DFT results

Compound, Symmetry, System, Theory, Remark, Result
"layered hexagonal GaN co-doped with 8.33 cat% Zn and 8.33 cat% Si, held flat", -, "film constrained in plane to the (0001) net of the wurtzite phase, equibiaxial strain +2%, alloy modeled by one Ga40Zn4Si4N48 SQS", r²SCAN, the same calculation in HSE06 missed its lab check, calculated energy gap (counting any defect levels) 1.94 eV
zinc-blende SiGe, F-43m, "B on Ge's site next to interstitial F, an ordered alloy, charge -1, spin 1/2, about Cs symmetry, nucleus: F with 1 Si at 1.65 Å, part of the defect, 2.24 Å from the atom with the most spin", r2SCAN on HSE06 geometries, this charge is never the stable one; probably depends on the cell's size; in a test radical the isotropic part was over 25% off the all-electron value, ¹⁹F isotropic hfc constant 393 MHz; anisotropic hf coupling A_aniso of ¹⁹F (A∥ = A_iso + 2A_aniso) 20.3 MHz
Si-on-Hf substitutional defect near the amorphous HfO2/amorphous In3GaZn2O8 heterointerface, -, "d = 0.2 Å from interface 1 into a-In3GaZn2O8, local coordination 6 × O", HISS, one site in one model; a metastable level in HSE06; the glass itself may hold the carrier; includes a wider rearrangement of the stack; the same calculation in HSE06 missed its lab check, (+1/0) charge transition level above the a-In3GaZn2O8 VBM 0.95 eV
HfSiO4, "I41/amd, No. 141", "Ge_Hf defect, charge +1, spin 1/2, about C1 symmetry, nucleus: O with 1 Si at 1.57 Å and 1 Hf at 2.08 Å, 2.56 Å from the atom with the most spin", HSE, -, ¹⁷O A_iso -10.4 MHz; anisotropic ¹⁷O hyperfine coupling constant b (A∥ = a + 2b) -13.3 MHz; integrated spin magnetization in the atom's Voronoi volume 0.076 electrons; atomic s spin population ρs (PAW sphere) 0.002 electrons; local p-channel spin population (PAW-sphere projection) 0.068 electrons
gas-phase ligand exchange between TiH2F2 and AlH3 to form TiH3F and AlH2F, -, -, collision-limit rate theory on ωB97M-V//ωB97X-D3(BJ), "not checked against measurements; no saddle was found, and the real rate may be far lower; the pair may be trapped as a complex", upper bound on log10(k∞/cm³ molecule⁻¹ s⁻¹) at 100 °C -14.8; upper bound on log10(k∞/cm³ molecule⁻¹ s⁻¹) at 200 °C -13.5; upper bound on log10(k∞/cm³ molecule⁻¹ s⁻¹) at 300 °C -12.7; upper bound on log10(k∞/cm³ molecule⁻¹ s⁻¹) at 400 °C -12.1
monoclinic HfO2, P21/c, "Y on Hf's site next to Zr on Hf's site, charge 0, spin 1/2, about C1 symmetry, nucleus: O with 2 Hf at 2.14 to 2.16 Å and 1 Y at 2.37 Å, with the most spin", HSE, -, principal component of A(¹⁷O) with the smallest absolute value 74.2 MHz; principal component of A(¹⁷O) with the second-largest magnitude 74.7 MHz; oxygen-17 hyperfine interaction tensor eigenvalue farthest from zero -281 MHz; core contribution to the ¹⁷O Fermi contact term 100 MHz
BN, "F-43m, No. 216", "N_B defect, charge -1, spin 1/2, about Cs symmetry, nucleus: B with 4 N at 1.54 to 1.56 Å, 4.23 Å from the atom with the most spin, mean of 2 alike", PBEsol on HSE06 geometries, -, ¹¹B isotropic HFCC 2.94 MHz; ¹¹B anisotropic hyperfine constant b (A∥ = a + 2b) 0.90 MHz; e²qQ/h for ¹¹B 0.17 MHz; integrated spin magnetization in the atom's Voronoi volume 0.004 electrons
"three-coordinated Si defect (2 × Si, 1 × O neighbors) near the interface of Si(001) with HfO2", -, "0.6 Å into the Si from interface 2, the lower (001) face of Si against HfO2, total charge -1, reaction: Si-H + H in a bond of the channel → bare Si + H2", r²SCAN, one path at one site in one model; the bonds that change differ from those named; an end point may not be fully relaxed; the path dips below its end; the reactants have a lower arrangement; the same calculation in HSE06 missed its lab check, reaction energy (negative = exothermic) 0.27 eV